{"formula": "α-cristobalite SiO₂(101) with a surface chlorine density of 4.9 nm⁻²", "case": "etch step (*O)3SiCl + HF(g) → (*O)2SiClF + *OH (HF breaking the Si-O back bond), periodic slab with a lateral area of 1.63 nm²", "xc": "transition-state theory on HSE06-D3(BJ)//r2SCAN+rVV10 with a CCSD(T) cluster correction", "remark": "r2SCAN+rVV10 missed its lab check on barriers", "log10 of the elementary-step rate per free surface site in s⁻¹ from the gas at p = 1 Torr and T = 25 °C": -18.3, "log10 of the elementary-step rate per free surface site in s⁻¹ from the gas at p = 1 Torr and T = 250 °C": -9.5, "log10 of the elementary-step rate per free surface site in s⁻¹ from the gas at p = 1 Torr and T = 600 °C": -4.7, "log10 of the rate constant in s⁻¹ for reaction from the adsorbed state at 25 °C": -11.3}
{"formula": "amorphous In2O3", "case": "O atom (bonded to 4 In; 3.77 Å from the defect) at interstitial H (charge +1; as a hydroxyl; nearest metals In at 2.4 Å, In at 2.4 Å, In at 2.5 Å, In at 2.7 Å and In at 3.5 Å)", "xc": "LAK on r2SCAN geometries", "remark": "such values missed their lab check; a learned potential made the glass; the structure isn't a minimum in HSE06", "electric quadrupole coupling constant C_Q of the O-17 nucleus [MHz]": -0.95}
{"formula": "Al2SbAs", "sg": "P-4m2", "case": "S on Sb's site, an ordered alloy", "xc": "HSE06 + a hydrogenic model with r2SCAN's band mass", "remark": "spin-orbit coupling matters here, and is left out; this method missed its lab check", "E(+1/0) - E_VBM [eV]": 1.32, "E_CBM - E(+1/0) [eV]": 0.02}
{"formula": "interstitial O near the SiO₂/Si₀.₇₅Ge₀.₂₅(001) interface, with the Si₀.₇₅Ge₀.₂₅ strained to Si", "case": "Si₀.₇₅Ge₀.₂₅, 1.8 Å from interface 1, bonding to Si: 2 at charge 0, 2 at charge -2", "xc": "HSE06", "remark": "one site in one model; its rebonding leaves an atom further out short of a bond; its depth differs with its charge", "spin-only total magnetic moment of the supercell, charge state -1 [μB]": 1, "distance from the O atom to its nearest bonded neighbor, Si, in the -1 charge state [Å]": 1.619, "IAO charge on the oxygen atom (q = -1) [e]": -0.94, "maximum on-site spin moment from Hirshfeld partitioning, on Si, charge state -1 [μB]": 0.44}
{"formula": "the gas-phase abstraction Co(tmeda)Cl2 + CH3 → Co(CH3N(CH2)CH2CH2N(CH3)CH3)Cl2 + CH4", "case": "tmeda: tetramethylethylenediamine", "xc": "transition-state theory with Eckart tunneling on r2SCAN-D4//ωB97X-D3(BJ)", "remark": "not checked against measurements; spin-contaminated", "log10 k_HPL at 100 °C (k in cm³/molecule/s)": -17.5, "log10 k_HPL at 200 °C (k in cm³/molecule/s)": -16.9, "log10 k_HPL at 300 °C (k in cm³/molecule/s)": -16.3, "log10 k_HPL at 400 °C (k in cm³/molecule/s)": -15.9}
{"formula": "Cl-precovered Ru(0001) (5.9 Cl per nm²) with adsorbed Si₂H₆", "case": "simulation cell of 1.02 nm² in the surface plane", "xc": "r2SCAN+rVV10//rev-vdW-DF2", "remark": "the same calculation in rev-vdW-DF2 missed its lab check on clean surfaces; an adsorbate has partly split; it may split as it lands", "chemisorption or physisorption energy (negative if bound) [eV]": -3.16}
{"formula": "clean Si0.5Ge0.5(001)-2×1, strained to the lattice of Si (−2.0%)", "case": "reaction Si2H6(g) → Si2H5* + H* (dissociative adsorption; Si2H5 goes to the Ge atom and H to the Si atom) at the two atoms of one dimer (bare Si and bare Ge), 2.36 nm² cell", "xc": "transition-state theory on r2SCAN+rVV10", "remark": "this method missed its lab check on barriers; one random arrangement of the alloy", "common logarithm of the barrier-crossing frequency per free site, in s⁻¹, from the gas at 1 Torr and 400 °C": 3.9, "common logarithm of the barrier-crossing frequency per free site, in s⁻¹, from the gas at 1 Torr and 600 °C": 3.4, "common logarithm of the barrier-crossing frequency per free site, in s⁻¹, from the gas at 1 Torr and 800 °C": 3.2, "common logarithm of the barrier-crossing frequency per free site, in s⁻¹, from the gas at 1 Torr and 1000 °C": 3.1, "log10 of the rate constant in s⁻¹ from the adsorbed state at 400 °C": 9.4, "log10 of the rate constant in s⁻¹ from the adsorbed state at 600 °C": 9.9}
{"formula": "amorphous oxide of In and Zn in the atomic ratio 1:3", "case": "O atom (bonded to 1 In and 3 Zn at 1.93 to 2.19 Å), defect-free, melt-quenched sample 6", "xc": "r2SCAN with semicore states", "remark": "such values missed their lab check; a learned potential made the glass", "electric quadrupole coupling constant C_Q of the O-17 nucleus [MHz]": 2.91}
{"formula": "hexagonal Ti", "sg": "P6₃/mmc", "case": "He–vacancy complex, exposed to He at a partial pressure of 1 bar, vacancy population equilibrated, in the absence of compound formation", "xc": "r2SCAN", "remark": "not checked against measurements", "log₁₀ solubility of He (He/host atomic ratio) at 100 °C": -58.0, "log₁₀ solubility of He (He/host atomic ratio) at 400 °C": -34.3, "log₁₀ solubility of He (He/host atomic ratio) at 800 °C": -23.3}
{"formula": "orthorhombic CMo₂", "sg": "Pbcn", "case": "osmium interstitial (Osᵢ)", "xc": "r2SCAN", "remark": "not checked against measurements", "dissolution energy of Os, referenced to bulk Os [eV]": 6.18}
{"formula": "removal of PH₃ from gaseous GeF₄(PH₃) to leave GeF₄", "xc": "CCSD(T)//ωB97X-D3(BJ)", "remark": "not checked against measurements", "bond cleavage energy at 0 K [eV]": 0.00}
{"formula": "a parallel bilayer of CdI2-type ZnBr2 on SnSe2 midway between AbC AbC and AbC BcA stacking", "case": "sites lettered from the bottom, anions in capitals, strained to a common lattice", "xc": "rev-vdW-DF2 in Quantum ESPRESSO on VASP's geometries", "remark": "not checked against measurements; sensitive to the choice of valence shells", "relative energy with respect to AbC AbC stacking [meV per unit cell]": 14.09}
{"formula": "corundum (Al₂O₃)", "case": "fluorine at the oxygen position (F_O), total magnetization (μB): 0 for q = +1, 1 for q = 0", "xc": "HSE06", "remark": "one charge is never the lowest (negative U)", "mass-weighted displacement ΔQ between charge states +1 and 0 [amu^½ Å]": 2.57, "maximum atomic displacement between charge states +1 and 0 [Å]": 0.46}
{"formula": "cubic BN", "sg": "F4̄3m", "case": "recoil event initiated on the nitrogen sublattice, single 97.2 eV recoil event, 4 B nearest neighbours, 184-atom supercell at 0 K, initial velocity ~3° from [1̄1̄1̄] and 3° from the vector to one of those neighbours, aimed to miss the B atom 1.6 Å ahead by 0.1 Å", "xc": "r2SCAN molecular dynamics", "kinetic energy of the primary knock-on atom at 2.48 fs [eV]": 49.15, "kinetic energy of the primary knock-on atom at 3.53 fs [eV]": 8.48, "kinetic energy of the primary knock-on atom at 5.2 fs [eV]": 1.73, "kinetic energy of the primary knock-on atom at 7.71 fs [eV]": 2.20, "kinetic energy of the primary knock-on atom at 11.39 fs [eV]": 2.63, "kinetic energy of the primary knock-on atom at 17.09 fs [eV]": 2.24}
{"formula": "encounter complex in the gas-phase protolytic reaction of WOF₄ with H₂O₂ yielding WO(OOH)F₃ and HF", "case": "singlet spin state", "xc": "PBE0-D3(BJ)//ωB97X-D3(BJ)", "remark": "not checked against measurements", "relative enthalpy ΔH at 298 K (isolated reactants taken as zero) [kJ/mol]": -61.3}
{"formula": "HfO₄Zr", "sg": "Pc", "case": "nitrogen-tantalum pair (N_O–Ta_Hf), ferroelectric orthorhombic phase with alternating (001) planes of Hf and Zr, q = +2, at the O site neighboring 2 Hf at 2.04–2.13 Å and 1 Zr at 2.17 Å", "xc": "r2SCAN", "Bader charge of one O atom 3.6 Å from the defect center [e]": -1.32, "Bader charge of one O atom 3.7 Å from the defect center [e]": -1.32, "Bader charge of one O atom 4.2 Å from the defect center [e]": -1.35}